Simulation summary

BaPb3 (R-3m), (0001) surface, 5.7 Å film by PBEsol => surface energy per unit area 0.4 J/m2